Computed values

Task: estimate the r²SCAN on r²SCAN+rVV10 geometries result for 2H-MoTe2 (P63/mmc) with Ta on 12.5% of the Mo sites (1.6×10²¹ cm⁻³) (bulk layered crystal, periodic array of neutral dopants, at the undoped r2SCAN+rVV10 lattice, no spin-orbit coupling) (remark: not checked against measurements; the band is ill-defined at some k-points).
Answer: band velocity at the Fermi surface normalized to the undoped band's (corrected for the dopant array's band folding) 0.94, fraction of spectral weight remaining in the unfolded band at the Fermi surface (FS) 71 %, tantalum admixture in the band at the Fermi energy 11 % and projected weight of the undoped band on the atom to be replaced, at the Fermi surface 10 %

Q: What does RPBE on rescaled rev-vdW-DF2 geometries give for substitutional W on the Rh site 0.5 Å below the Si-terminated (011) surface of MnP-type RhSi (crystal axes b, a, c in order of increasing length) (remark: the same calculation in rev-vdW-DF2 missed its lab check on pure metals)?
A: The E_f(W_Rh) with respect to solid W and Rh is 2.87 eV and the energy of segregation from the corresponding site 3.3 Å deep to this site (negative if favorable) is 0.48 eV.

Q: What does ωB97M-V//ωB97X-D3(BJ) give for gaseous CdBr2 (name: cadmium dibromide)?
A: The Br 4p weight in the hole orbital created by vertical ionization is 98 % and the root-mean-square radius of the orbital emptied on vertical ionisation is 1.9 Å.

Q: What does r²SCAN + spin-orbit coupling give for LiTl [Pm-3m] (r2SCAN structure)?
A: The areal ballistic conductance for transport normal to the (001) plane is 0.597 ×10¹⁵ S/m², the areal ballistic conductance for transport normal to the (110) plane is 0.696 ×10¹⁵ S/m² and the areal ballistic conductance for transport normal to the (111) plane is 0.753 ×10¹⁵ S/m².

Task: estimate the TASK on r²SCAN+rVV10 geometries result for a short-circuited metal-insulator-metal stack of hexagonal wurtzite Al₀.₆₇Sc₀.₃₃N(0001) with SrO-terminated SrMoO₃(001) on both sides (8 cation planes thick, ordered alloy with zigzag chains of the rarer cation, cubic perovskite SrMoO3 strained to fit the film, abrupt single-domain model) (remark: the same calculation in r2SCAN+rVV10 missed its lab check; an electrode reconstructed; sensitive to spin; carriers spilled into the film in r2SCAN+rVV10, so barriers and fields reflect a pinned band edge, not the interface; includes any change in the interface's bonding).
Answer: Φn(P away from electrode) − Φn(P toward electrode) 3.19 eV

Task: estimate the CCSD(T)//ωB97X-D3(BJ) result for e + PCl → P+ + Cl- + e (ion-pair production, gas phase) (remark: not checked against measurements).
Answer: thermochemical threshold at 0 K 10.15 eV

Q: What does r²SCAN+rVV10 give for tetragonal (P42/nmc) HfO2 with Gd on 12.5% of the cation sites and compensating vacancies on 3.12% of the O sites (clamped to the polar phase's (001) plane at +2% biaxial strain, in its own lowest orientation, one quasi-random Hf28Gd4O62 cell) (remark: not checked against measurements; the tetragonal cell is distorted, and is tetragonal only on average)?
A: The shortest cell edge in the pseudocubic setting is 5.079 Å, the intermediate pseudocubic lattice parameter is 5.166 Å and the longest edge of the pseudocubic cell is 5.361 Å.

Task: estimate the harmonic transition-state theory on RPBE//rev-vdW-DF2 result for the reaction Ti(NH2)CpCl3* → TiCp(NH)Cl3* + H* on N/Ti-terminated TiN(100).
Answer: log10 of the forward rate constant in s⁻¹ at 200 °C -1.9, log10 of the forward rate constant in s⁻¹ at 300 °C 0.7, log10 of the forward rate constant in s⁻¹ at 400 °C 2.5 and log10 of the reverse rate constant in s⁻¹ at 300 °C, per site at unit coverages 6.0

Q: What does ωB97M-V//r²SCAN+rVV10 give for WF6 adsorbed on aminated monoclinic HfO2(001), with 3.8 bridging NH2 and 3.8 bridging OH per nm² (coverage 0.95 per nm², reacted: split into WNH2F5 (with NH2 from the surface, on Hf and O) and F (on Hf), 1 W-F bond opened) (remark: not checked against measurements; the surface is metastable, as it has a lower form; other products may be lower)?
A: The ΔE_ads, reactive, from the gas phase (exothermic < 0) is -2.12 eV.

Q: What does PBE0-D3(BJ) give for the gas-phase reaction Mo(CO)5(SMe2) → Mo(CO)4(SMe2) + CO (remark: this method missed its lab check)?
A: The bond dissociation enthalpy at 298 K is 160.0 kJ mol⁻¹ and the ΔS(298 K, 1 bar) for the reaction is 155 J/(mol K).

Q: What does PBE0-D3(BJ) give for gaseous GaH2(tBu)?
A: The magnitude of the dipole moment is 0.70 D, the highest occupied molecular orbital eigenvalue, ε_HOMO is -6.96 eV, the calculated frontier orbital energy gap is 5.54 eV, the E_ZPE is 349.6 kJ mol⁻¹, the standard molar entropy at 298 K is 378 J/(mol K) and the harmonic ν̃ of the most intense IR band is 1942 cm-1.

Task: estimate the transition-state theory on rev-vdW-DF2//r²SCAN+rVV10 result for tricarbonyl(trimethylenemethane)ruthenium adsorbed on pristine Ru(0001) (1.01 nm² supercell, gas pressure 10 Pa) (remark: this method missed its lab check on desorption; the adsorbed molecule has a nearly broken bond).
Answer: log10 of the fractional coverage of physisorbed or chemisorbed intact molecules in equilibrium with the gas at 250 °C, not counting reactions 0.0

Task: estimate the LDA result for antipolar orthorhombic (Pbca) HfO₂ with Sn on 6.25% of cation sites and uncompensated O vacancies on 3.12% of O sites (σ = 0, single SQS configuration, Hf₃₀Sn₂O₆₂) (remark: not checked against measurements).
Answer: energy above the polar orthorhombic phase (Pca2_1) -15.5 meV per formula unit

Task: estimate the r²SCAN+rVV10 result for Ir5 cluster adsorbed on clean IrO₂(110) (most favorable adsorption geometry found, cluster unreacted with the surface) (remark: this method missed its lab check; may include a change of the surface itself; the thin slab distorts).
Answer: island binding energy per atom with respect to well-separated adatoms (> 0 if bound) 1.72 eV and energy to remove one atom from the cluster as an isolated adatom 2.32 eV

Q: What does scalar-relativistic LDA give for an isolated pair of neutral Ne and Fe atoms (lowest electronic state found, spin-unrestricted) (remark: unlike r2SCAN's)?
A: The net number of unpaired spins at a separation of 0.25 Å is 0.00 and the net number of unpaired spins at a separation of 1.3 Å is 2.

Q: What does scalar-relativistic r²SCAN give for the Li + Cl system (two neutral atoms in free space) (μ < 0 if Cl is δ−, lowest-energy electronic solution found)?
A: The dipole at 0.05 Å internuclear separation is 1.28 D, the dipole at 0.07 Å internuclear separation is 2.01 D, the dipole at 0.1 Å internuclear separation is 2.75 D, the dipole at 0.125 Å internuclear separation is 2.96 D, the dipole at 0.15 Å internuclear separation is 3.07 D and the dipole at 0.2 Å internuclear separation is -1.35 D.

Task: estimate the r²SCAN on rescaled PBEsol geometries result for a self-supporting film (orientation (110), thickness 0.8 nm) of CoAl (cobalt monoaluminide) [Pm3̄m, cubic] (4 atomic layers thick, top surface covered by an ordered oxygen overlayer at 8.9 atoms nm⁻², T = 300 K, current ∥ [11̄0]) (remark: not checked against measurements).
Answer: ballistic Landauer conductance per unit width at μ − EF = -0.2 eV 3.90 G₀/nm, ballistic Landauer conductance per unit width at μ − EF = -0.1 eV 4.21 G₀/nm, ballistic Landauer conductance per unit width at μ − EF = +0.1 eV 3.27 G₀/nm and ballistic Landauer conductance per unit width at μ − EF = +0.2 eV 2.99 G₀/nm

Task: estimate the ωB97X-D3(BJ) result for the reactant complex of the gas-phase reaction Al(CH3CH(CH3)O)(CH3)2 + SiH(NH2)3 → AlH(CH3CH(CH3)O)(CH3) + Si(CH3)(NH2)3 (singlet; second reactant: a molecular model of a hydride on nitride; surface modeled: silicon nitride).
Answer: d(Al–C) for the bond broken by the reaction 1.97 Å, MBO of the Al–C bond that breaks in the reaction 1.11, d(Si–H) for the bond broken by the reaction 1.48 Å, MBO of the Si–H bond that breaks in the reaction 0.97, distance between the Al and H atoms that become bonded in the reaction 3.27 Å and Al-H Mayer bond order (bond formed by the reaction) 0.00

Task: estimate the ωB97M-V with measured sublimation enthalpies and rev-vdW-DF2's formation energy of the solid result for the reaction Co(tmeda)Cl2(g) + 2 SiH3N(CH3)2(g) → CoSi2(s) + tmeda(g) + 2 HN(CH3)2(g) + H2(g) + 2 HCl(g) (tmeda: tetramethylethylenediamine) (remark: this method missed its lab check).
Answer: enthalpy of reaction at 298 K 0.30 eV

Q: What does ωB97X-D3(BJ) give for the reactant complex of the gas-phase reaction CoCp(CO) + Si(OH)2(OSiH3)2 → CoH(OSi(OH)(OSiH3)2)Cp(CO) (triplet; second reactant: a molecular model of a geminal silanol; surface modeled: silica)?
A: The entropy with respect to the infinitely separated reactants (298 K, 1 bar) is -192.2 J/(mol K), the total Hirshfeld charge of the reactant 1 fragment is -0.09 e and the sum of atomic spin populations over the first reactant is 1.95.

Q: What does rev-vdW-DF2 give for the band of the Si-O stretch of OH bonded to Si (mixed with the bend of OH bonded to Si; motion of the slab's own bonds; 3 modes per cell) at the reacting site before the step Hf-O-H* + HfCl4 → Hf-O-HfCl3* + HCl (earlier: HfCl4 binds at O-H and loses Cl as HCl, then H2O replaces the grafted group's Cl with OH, releasing HCl (three times)) on (101)-oriented alpha-cristobalite SiO₂ with 4.9 Q3 Si-OH surface sites per nm² (1.6 nm² supercell) (remark: not checked against measurements)?
A: The absolute IR intensity A per cell (E-field perpendicular to the surface) is 220 km/mol.

Q: What does HSE06-D3(BJ)//r²SCAN+rVV10 give for the reaction O-H* + InEt3 → O-InEt2* + C2H6 (first ligand exchange) on hydroxylated rutile SnO2(110), with 4.7 terminal OH and 4.7 bridging OH per nm² (1.29 nm² cell) (remark: not checked against measurements; other bonds change too; sensitive to the slab's thickness)?
A: The reactant adsorption energy (negative if bound) is -1.06 eV, the E_rxn (separated products vs. separated reactants) is -2.19 eV, the ΔE_rxn from the separated reactants to the adsorbed products, prior to desorption is -2.48 eV and the desorption energy of the gaseous product is 0.29 eV.

Q: What does r²SCAN+rVV10 with HSE06 band edges give for Ru(Al) in AlIn₃As₄ [P4̄3m, cubic] (ordered alloy) (remark: such peaks were too low in GaN)?
A: The emission peak energy for radiative hole capture in charge state 0 is 0.66 eV.

Q: What does ωB97M-V/SMD//B3LYP-D4 with 12 explicit outer waters and a learned potential's vibrations give for the aqueous conversion of [Ti(C4H5O4)(OH)3(H2O)] (octahedral, singlet, ligand bound by 2 carboxyl O, protonated at carboxyl O) to [Ti(C4H5O4)(OH)3(H2O)2] (octahedral, singlet, ligand bound by 1 carboxyl O, protonated at carboxyl O) (balanced by liquid water; ligand, in any protonation state: succinate) (remark: not checked against measurements; unsure by about 10 kJ/mol)?
A: The standard Gibbs energy change at 25 °C is 14.0 kJ mol⁻¹.